Computed values

* Sn2Cd4Se3Te3 (space group Cm): HSE06 Sn-site bond length averaged over the 4 nearest neighbours 3.007 Å
* monoclinic Al2Sn2O7 (space group C2/c): r2SCAN Sn-site bond length averaged over the 4 nearest neighbours 1.988 Å
* monoclinic Cs4SnO4 (space group C2/m): r2SCAN Sn-site bond length averaged over the 4 nearest neighbours 2.018 Å